[r2SCAN] alpha-quartz GeO2 (P3121), Ba on Ge's site (remark: this charge state isn't settled): nearest-neighbour Ba–O distance, charge state +4 = 2.54 Å, Ba off-site displacement, q = +4 = 1.53 Å, nearest-neighbour Ba–O distance, charge state +2 = 2.52 Å, Ba off-site displacement, q = +2 = 1.73 Å, nearest-neighbour Ba–O distance, charge state 0 = 2.56 Å, Ba off-site displacement, q = 0 = 1.33 Å